Simulation summary

With HSE06-D3(BJ)//r2SCAN+rVV10 with a ωB97M-V cluster correction, we obtain for the reaction O-SiMe2(NMe2)* + H → O-SiMe2* + HNMe2 (ligand's removal by a hydrogen atom; following O-H* + SiMe2(NMe2)2 → O-SiMe2(NMe2)* + HNMe2; the grafted Si is bonded to one O of the surface) on α-cristobalite SiO2(101) with 4.9 single Si-OH groups per nm² (1.63 nm² supercell) (remark: not checked against measurements; the saddle covers only part of the step) an overall kinetic barrier for reaction and desorption (largest cumulative climb between any state and a later one) of 0.54 eV.
Calculations on gaseous InH(OH2) (name: aquahydridoindium) with ωB97M-V without VV10//ωB97X-D3(BJ) yield a permanent dipole moment of 2.15 D.
With r2SCAN with spin–orbit coupling + a Boltzmann size-effect model, we obtain for L12 Au3Cu (no grain boundaries, completely diffuse surface scattering, orientation average) (remark: not checked against measurements; its bulk resistivity comes from a calculation that missed its lab check) a ρ(295 K) of a square wire, w = h = 5 nm of 28.2 micro-ohm cm, a ρ(295 K) of a square wire, w = h = 10 nm of 17.2 micro-ohm cm, a ρ(295 K) of a square wire, w = h = 20 nm of 11.6 micro-ohm cm and a ρ(295 K) of a square wire, w = h = 50 nm of 8.23 micro-ohm cm.
With PBEsol on HSE06 geometries, we obtain for interstitial O (O(i)) in ZnGaInO4 in #10 (Ga and Zn ordered in rows, charge +1, spin 1/2, about Cs symmetry, nucleus: O with 1 O at 1.31 Å, 1 Ga at 2.04 Å and 1 In at 2.31 Å, part of the defect and with the most spin) (remark: the state is in doubt; the sign means little, as η is near 1) a ¹⁷O quadrupole coupling constant of -13.0 MHz.
Calculations on GaN (P63mc) with O on 2.08% of the N sites (9.2×10²⁰ cm⁻³) (periodic array of neutral dopants, at the undoped r2SCAN lattice, no spin-orbit coupling) with DFT-r2SCAN (remark: not checked against measurements) yield a doped-to-undoped band velocity ratio at the Fermi surface, corrected for supercell band folding of 0.98, a band-unfolding weight on the Fermi surface of 89 %, a fraction of the band's weight on oxygen at the Fermi surface of 3.0 % and a contribution of the replaced host atom to the band at the Fermi surface before doping of 1.4 %.
Calculations on the surface reaction CH3CNC_ads → CH2CNC_ads + H_ads on single-crystal Ru(0001) with rev-vdW-DF2 (remark: not checked against measurements) yield a ΔE_rxn (species adsorbed separately) of -0.24 eV.
With HSE06 ΔSCF on r2SCAN geometries, we obtain for the H interstitial (H(i)) in 2H-MoS2 in #194 (2H polytype, at the measured lattice, charge +1, atom: Mo with 6 S at 2.37 to 2.42 Å, 3.4 Å from the defect) (remark: such values missed their lab check, which had only other elements) a Mo 3d core-level shift (CLS) referenced to the ideal bulk crystal of 0.45 eV.
Calculations on Mo(HF)NF2* → MoNF2* + HF* on the Mo/N-terminated β-Mo2N(001) surface with rev-vdW-DF2 (remark: this method puts whole depositions too far uphill) yield a ΔE_rxn (species adsorbed separately) of 0.12 eV.
Calculations on the N-N pair (N(i)–N(i)) in Si (charge 0, C2h symmetry, local vibrational mode: the 2nd highest of 8, shared by the defect's N and N) with RPBE at r2SCAN's lattice yield a harmonic wavenumber for a supercell of 64 lattice sites with single-k-point sampling of 952 cm^-1.
Calculations on an O atom (bonded to 1 Ga and 3 Zn; 3.15 Å from the defect) at an O vacancy (charge 0; the missing O was bonded to 2 Ga and 1 Zn; nearest metals Ga at 1.6 Å, Ga at 1.6 Å, Zn at 2.9 Å, Zn at 3.4 Å and Zn at 3.4 Å) in amorphous Ga-Zn oxide (Ga:Zn = 1:2) with DFT-r2SCAN (remark: not checked against measurements; a learned potential made the glass; includes a lasting rearrangement of the glass; with the core hole its sign may differ) yield an initial-state ΔBE(O 1s) vs. the O mean in the defect-free film of 0.50 eV and an O 1s binding energy shift without final-state effects, relative to the same atom in the absence of the defect of -0.17 eV.
Calculations on the gas-phase reaction Al(N(CH3)2)Br2 → Al(N(CH3)2)Br + Br with RPBE//PBE0-D3(BJ) (remark: not checked against measurements) yield a reaction enthalpy at 298 K of 378.2 kJ mol⁻¹.
With PBE0-D3(BJ), we obtain for gaseous cyclo[C(CH2CH3)(SiH3)CHCHCHCH] a nearest-neighbor C-H distance of 1.080 Å, a largest C-H bond distance of 1.09 Å, a shortest C-C bond length of 1.350 Å, a length of the longest C-C bond of 1.53 Å, a d(Si-C) of 1.92 Å and a nearest-neighbor Si-H distance of 1.480 Å.
With rev-vdW-DF2 with HSE06 band edges, we obtain for the Ta interstitial (Ta(i)) in c-BN (using elemental reference phases for the atomic chemical potentials) (remark: a lower state may be missing; not converged with the cell's size; not checked against measurements) a defect formation enthalpy with the Fermi energy at midgap of 19.17 eV and a most stable charge state with the Fermi level at midgap of 1 e.
With r2SCAN+rVV10, we obtain for a SrIrO3/t-PbZr0.5Ti0.5O3 (P4mm)/SrIrO3 (001) junction with IrO2-terminated electrodes at zero bias (short circuit) (17 cation planes thick, ending in PbO, ordered alloy, cubic perovskite SrIrO3 strained to fit the film, abrupt single-domain model) (remark: not checked against measurements) a zero-field P⊥ of the film-center structure of 76.4 μC cm⁻², a perpendicular strain ε⊥ at the centre of the film, measured from bulk with the same in-plane lattice of -0.7 % and an avg. out-of-plane polar cation–anion offset (bulk) of 0.42 Å.
Calculations on wurtzite GaN doped with 16.7% B on the cation sites ((0001) epitaxial film, 0% biaxial strain, alloy modeled by one Ga40B8N48 SQS) with DFT-r2SCAN (remark: not checked against measurements; functionals disagree widely) yield a thickness-extensional coupling factor squared, k_t² of 0.0 %.
Calculations on the (111) surface of NiSi in Pnma (outer planes as cut: Ni/Si/Ni/Si at depths of 0.0/0.7/1.0/1.1 Å, axes: 5.2 × 3.4 × 5.6 Å) with optB88-vdW//rev-vdW-DF2 (remark: not checked against measurements) yield a surface energy per unit area of 1.73 J m-2.
With ωB97M-V//ωB97X-D3(BJ), we obtain for the gas-phase dissociation GaH2(NEtMe)⁺ → GaH2 + NEtMe⁺ (rearranged) (remark: not checked against measurements) a dissociation energy D_0 of 0.78 eV.
Calculations on the reaction Pt(CH3)2(CO)2(g) + 2 SiH3Cl(g) → PtSi(s) + SiCl2(g) + 2 CO(g) + 3 H2(g) + 2 CH3(g) with rev-vdW-DF2 (remark: this method missed its lab check, putting depositions too far uphill) yield a reaction energy from total electronic energies of 3.95 eV, a free energy change of the reaction at 200 °C, 1 bar of each gas of 0.41 eV, a free energy change of the reaction at 300 °C, 1 bar of each gas of -0.23 eV and a free energy change of the reaction at 400 °C, 1 bar of each gas of -0.87 eV.
Calculations on anatase TiO2 with 2 Ge for Ti in 8 formula units (one quasi-random cell, stress-free, space group C2/m, the ideal anatase cell's axes a ≤ b) with PBEsol on r2SCAN+rVV10 geometries (remark: not checked against measurements) yield an average Born effective charge of O along the a axis of -2.87 e, an average Born effective charge of O along the b axis of -2.90 e and a ⟨Z*cc⟩ of O of -2.62 e.
Calculations on one Bi atom on a freestanding ML h-BN membrane with a single B-site vacancy (V_B) (adsorbed state, relaxed) with r2SCAN+rVV10 yield a net Bader charge of Bi of 1.58 e, a Hirshfeld atomic spin moment, Bi of 0.00 μ_B, a total magnetisation of 0 μ_B and a closest Bi–N distance of 2.10 Å.
With RPBE, we obtain for copper cluster (n = 3) on a bare theta-phase TaN(0001) substrate with an tantalum-terminated surface (lowest-lying isomer found, unreacted with the support) (remark: the same calculation in r2SCAN+rVV10 missed its lab check) a per-atom dissociation energy of the supported cluster into isolated adatoms of 0.07 eV, a binding energy of one atom to the rest of the adsorbed cluster, relative to an isolated adatom (positive if bound) of 0.17 eV, an E_form per atom (vs. bulk metal) of -0.33 eV and a binding energy per atom relative to free atoms (positive = bound) of 3.37 eV.
With rev-vdW-DF2, we obtain for the reaction CH2CC* → CHCC* + H* on Si-terminated Mo5Si3(110) a breaking C-H bond distance at the TS of 1.56 Å, a modulus of the imaginary harmonic frequency of the transition structure on a rigid slab of 1207 cm^-1, a transition-state net Bader charge of the adsorbate of -1.56 e and a ΔE_ZPE‡ for the forward reaction of -0.19 eV.
With rev-vdW-DF2, we obtain for solid In(C12H22N3)(Me)2 (C12H22N3 has SMILES CN(C)Cc1ccc(CNC(C)(C)C)[n-]1) (hypothetical molecular crystal built by substitution into the Al analogue's structure, P21/c, 4 f.u. per primitive cell) (remark: the real compound may be bridged, and far less volatile) a density ρ of 1.431 g/cm3 and a lattice repeat distance along the unique axis of 11.146 Å.
Calculations on a Cl atom (in CH3AlCl; bonded to Al; accepting 3 H bonds from N) of the adsorbed product of the step N-H* + AlMe2Cl → N-AlMeCl* + CH4 on (0001) surface of β-Si3N4 with NH2 and NH coverages of 6.0 and 6.0 nm⁻² (adsorbate coverage of 0.67 per nm²) with r2SCAN on r2SCAN+rVV10 geometries (remark: the product may have lower forms) yield a ground-state q_Bader(Cl) of -0.83 e, a Bader charge of Cl with the core hole (hole charge included) of -0.03 e and an increase in the adsorbate's Bader electron population with the core hole (an overestimate of the charge transfer) of 0.18.
Calculations on an N atom (bonded to H, and to O and 2 Al of the surface) of intact adsorbed NH on OH-terminated amorphous Al2O3 (7.2 OH nm⁻²) (adsorbate coverage of 0.90 per nm²) with r2SCAN ΔSCF on r2SCAN+rVV10 geometries (remark: one small patch, and a learned potential made the glass; the surface is metastable, as it has a lower form; at best metastable, as a reacted form is lower; a bond of the surface opens) yield a N 1s core-level binding energy (CLBE, from the surface's pre-adsorption vacuum level, aligned to one measured peak) of 404.67 eV.
With DFT-HSE06, we obtain for 6.25% Si-substituted polar orthorhombic ZrO2 (Pca21) with layer-by-layer dopant filling of adjacent cation planes normal to b (no applied stress, Zr30Si2O64 model cell, single-domain crystal, axis convention: 1 the longest axis, 3 parallel to P on the fluorite-referenced branch) (remark: not checked against measurements) a second-order elastic constant C44 of 71 GPa, a second-order elastic constant C55 of 50 GPa and a second-order elastic constant C66 of 90 GPa.
Calculations on the cleavage of the Si–O bond by aqueous OH⁻ in the Si(OSiH3)3-OSiH3 cluster model of SiO2 (3 additional explicit water molecules, 1 M etchant, associative mechanism) with ωB97M-V/SMD//B3LYP-D4 (remark: this method missed its lab check) yield a gas-phase electronic contribution to ΔG‡ at 25 °C of -98.0 kJ mol⁻¹, a contribution of implicit solvation to the free energy of activation at 25 °C of 68.0 kJ mol⁻¹, a zero-point energy contribution to the Gibbs free energy of activation at 25 °C of 16.4 kJ mol⁻¹, a thermal enthalpy contribution to ΔG‡ at 25 °C of -6.3 kJ mol⁻¹ and a contribution of the entropy of activation to ΔG‡ at 25 °C (−TΔS‡) of 74.1 kJ mol⁻¹.
Calculations on the GaP model cluster Ga(OH)2(H2O)-PH2 at the third transition state of its gallium–phosphorus bond cleavage by HCl in aqueous medium (3 further explicit waters, etchant at 1 mol/L, its parts already together, a path on which the metal first binds the new group; at this point: Ga-P breaks) with B3LYP-D4/C-PCM yield a Ga–P(leaving group) distance of 3.084 Å and a magnitude of the imaginary wavenumber of 61 cm^-1.
Calculations on H migration by the interstitial mechanism in rhombohedral LaAlO3 in R-3c (path: the lowest for long-range travel within one plane, charge -1) with DFT-HSE06 (remark: rough, as the host's stress is far from linear; a rival form or path lies close; not checked against measurements) yield a pressure derivative of the migration barrier, dE_m/dP of 6.2 Å^3, a ∂Em/∂ε_biax in the (001) plane, tensile strain positive of -290 meV/%, a min. dE_m/dε over orientations (uniaxial stress ∥ [100], tensile ε > 0) of -148 meV/% and a (∂Em/∂ε)_max over orientations, uniaxial stress along [100], tension positive of 56 meV/%.
Calculations on the isolated neutral Se–Pb diatomic system (selenium projectile, lead target at rest, energies in the laboratory system, classical scattering by the repulsive branch of the lowest state identified) with scalar-relativistic r2SCAN (remark: not checked against measurements) yield an elastic stopping cross section at 138 eV of 284 eV Å², an elastic stopping cross section at 414 eV of 554 eV Å², an elastic stopping cross section at 1381 eV of 1060 eV Å² and an elastic stopping cross section at 4143 eV of 1730 eV Å².
With r2SCAN ΔSCF on r2SCAN+rVV10 geometries, we obtain for an N atom (bonded to 2 C and Ti; one of 2 alike) of intact adsorbed Ti(NMe2)4 on clean NiAl(110) (adsorbate coverage of 1.08 per nm²) (remark: its lab check passed, but had no case like this; the hole is probably overscreened in this small cell) a N 1s core-level binding energy relative to EF (calibrated against one experimental peak) of 398.22 eV.
Calculations on Ir(acac)2(ad) + H(ad) → Ir(acac)(ad) + acacH(ad) on the (211) face of iridium (Hacac: acetylacetone (enol), acac: acetylacetonate) with RPBE//rev-vdW-DF2 (remark: this method puts whole depositions too far uphill) yield a ΔE_rxn (species adsorbed separately) of -0.12 eV.